DFT results

PET-OMAD-S+D3(BJ) (machine-learned potential) gives ordered Bi₄Te₀.₅Se₂.₅ in P2/m, no. 10 a volume of 28.6 Å³/atom.